{"compound": "Ba₂NiSi₂O₇", "space_group": "P2₁2₁2, orthorhombic", "method": "r2SCAN", "net spin moment [μ_B/atom]": 0.17}
{"compound": "RuSiS4", "space_group": "Cmmm", "method": "PBEsol", "ΔHf [eV per atom]": -0.35}
{"compound": "In₂Ga₅P₇", "space_group": "R3m, rhombohedral", "system": "under biaxial strain of +1.5% in the (0001) plane", "method": "PBE", "electron effective mass [m_0]": 0.07}
{"compound": "Li₈PbO₆", "space_group": "R3̄, rhombohedral", "system": "at a pressure of 2.5 GPa", "method": "r2SCAN", "electron effective mass [m_0]": 0.79}